DFT results

Formula  Space group  Functional  Cell volume per atom [Å^3/atom]
Sc₃GeN₂  C2/m  DFT-r2SCAN  14